DFT results

## isolated CH4 molecule on defect-free, free-standing hexagonal bilayer SiO2, sitting at its minimum in the opening
r²SCAN+rVV10 results
mean in-plane outward displacement of the nearest Si atoms from the guest (pore widening): 0.02 Å